Computed values

Calculations on Sn3Sb4 in Fd-3m (at 3 GPa) with DFT (LDA) (remark: doubtful: it includes the strain energy of another functional's geometry) yield an enthalpy difference with respect to the P63/m structure of 158.9 meV/atom.